PBE predicts that MoRuAl4(100) (Cmmm) (thickness t = 4.5 Å) has a mean distance to the nearest neighbour of 2.609 Å, a distance between the film's outermost nuclei of 2.667 Å and a shortest distance between two atoms of 2.582 Å.

PBEsol predicts that η-Fe2C(001) (thickness t = 7.0 Å) has a density of states within about 0.2 eV of the Fermi level of 0.877 states/eV per atom, a spin polarisation near the Fermi level of -57.06 % and a largest spin moment on one atom of 2.097 μB.

PBEsol predicts that a neutral Co-site vacancy in CrCo3Si4 (R3) (periodic cell with 32 atoms) has a mean outward shift of the defect site's first shell of neighbours of -0.037 Å and a largest shift of a host atom of 0.153 Å.

TPSS predicts that ordered PbS0.5Se0.5(110) (P4/mmm) (thickness t = 9.0 Å) (remark: doubtful: it includes the strain energy of another functional's geometry) has a surface energy of 0.22 J/m2.

WC gives ordered Hf0.5Ti0.5O2(100) (I-4m2) (thickness t = 7.8 Å) an ionization energy of 6.74 eV.

r²SCAN predicts that the (010) surface of Ge3Si (Imm2) (6.5 Å film, hydrogen-capped) has an electron affinity of 3.52 eV.

AM05 predicts that Al substituting for Si in ScNbSi (Fmmm) (doped with 25% aluminum) has a density of states within about 0.4 eV of the Fermi level of 0.737 states/eV per atom.

PBE predicts that monoclinic AlNbO4(100) (thickness t = 11.6 Å) has an electron affinity of 4.46 eV.

PBE gives ordered Mg2Si0.75Ge0.25 (Pm-3m) a density of 2.255 g/cm³, a mean distance to the nearest neighbour of 2.758 Å, a lattice constant a of 6.372 Å, a mean distance from Ge to its 8 nearest neighbours of 2.767 Å and a mean distance from Si to its 8 nearest neighbours of 2.757 Å.

SevenNet-l3i5 (machine-learned potential) gives MnCoCuAl (P4mm) (remark: not the ground state) a volume of 12.2 Å³/atom.

PBEsol predicts that Cd substituting for Al (site 2 of 2) in ordered Ga0.25Al0.75As (P-3m1) (1 of 12 replaced) has a lattice constant a of 3.748 Å, a lattice constant c of 12.18 Å, a mean distance from the doped site to its 6 nearest neighbours of 2.740 Å and a change in volume per atom of 1.342 %.

PW91 gives the (110) surface of CoAgCu (I4mm) (9.2 Å film) a work function of 4.28 eV.

PBEsol+D3(BJ) predicts that CdAl(10-10) (R-3m) (thickness t = 5.1 Å) (remark: doubtful: it includes the strain energy of another functional's geometry) has a surface energy of 0.97 J/m2.

rVV10 predicts that MoSTe (Cm) has a mean spacing of the layers of 6.842 Å.

PBE predicts that a neutral Pb-site vacancy in PbGe (F-43m) (periodic cell with 32 atoms) has a mean outward shift of the defect site's first shell of neighbours of -0.931 Å and a largest shift of a host atom of 3.210 Å.

SevenNet-l3i5 (machine-learned potential) gives Se substituting for F (site 3 of 3) in Ba2HF3 (R3m) (1 of 12 replaced) a substitution energy of 5.24 eV.

PBE predicts that a neutral Pb-site vacancy in SrCa6Pb (P4/mmm) (periodic cell with 32 atoms) has a density of states within about 0.4 eV of the Fermi level of 0.918 states/eV per atom.

PBEsol gives ordered Zr0.5Ti0.5N(11-20) (R-3m) (thickness t = 6.2 Å) a work function of 2.99 eV.

r²SCAN predicts that O substituting for N (next to 3 Hf and 3 Zr) in Hf2Zr2N3 (R3m) (-0.8% biaxial strain in the (0001) plane (indexed on the ordered cell), 1 in 12) (remark: doubtful: the average over energy may be far from the value at the Fermi level itself, and can even change the other way) has a density of states within about 0.4 eV of the Fermi level of 0.404 states/eV per atom.

PBE+D3(BJ) predicts that MgCdZnS3 (Cmc21) has a formation energy of -0.99 eV/atom.

MACE-MPA-0 (machine-learned potential) gives BaN2(010) (C2/c) (thickness t = 4.4 Å) a surface energy of 0.39 J/m2.

PBE predicts that the (11-20) surface of CdHgZn2S4 (P3m1) (4.0 Å film) has an electron affinity of 3.87 eV.

r²SCAN gives a neutral Si vacancy in Na2SiO3 (Cm) (36-atom cell) a net spin moment of the cell of 2 μB and a largest spin moment on one atom of 0.867 μB.

PBE predicts that WC-type NbN(11-20) (thickness t = 4.4 Å) has a surface energy of 2.88 J/m2.

PBE predicts that the (001) surface of rutile HfO2 (P42/mnm) (8.1 Å film) has an electron affinity of 2.04 eV. In experiments on HfO2 (phase not stated), the electron affinity is 2.7 eV.

r²SCAN predicts that a neutral Pb-on-Te antisite in PbCdTe2 (R-3m) (periodic cell with 28 atoms) has a density of states within about 0.4 eV of the Fermi level of 0.168 states/eV per atom.

HSE06 predicts that an isolated sheet of BP (P63/mmc) (2L) has an ionization energy of 5.47 eV.

PBE gives CuBi (P63/mmc) (remark: doubtful: the average over energy may be far from the value at the Fermi level itself, and can even change the other way) a density of states within about 0.4 eV of the Fermi level of 0.405 states/eV per atom.

HSE06 gives Ti substituting for Sc in Sc2O2S (P63/mmc) (doped with 25% titanium) a calculated widest gap near the Fermi level of 1.419 eV, a calculated gap between filled and empty levels of 0.000 eV, a net spin moment of the cell of 1 μB and a largest spin moment on one atom of 0.852 μB.

PET-OMat-S (machine-learned potential) gives a neutral Hg-on-Mg antisite (8-fold site) in ordered Mg0.625Hg0.375 (P63/mcm) (Mg-rich environment, 32 atoms per supercell) a formation energy of 1.12 eV.

optB86b-vdW gives TaWGeSi3(010) (Amm2) (thickness t = 9.2 Å) a density of states within about 0.2 eV of the Fermi level of 0.550 states/eV per atom.

r²SCAN gives alpha-Ti(0001) (P63/mmc) (thickness t = 4.6 Å) (remark: doubtful: it includes the strain energy of another functional's geometry) a surface energy of 2.08 J/m2. Experimentally, Ti (P63/mmc) has a mean surface energy of 1.7 J/m².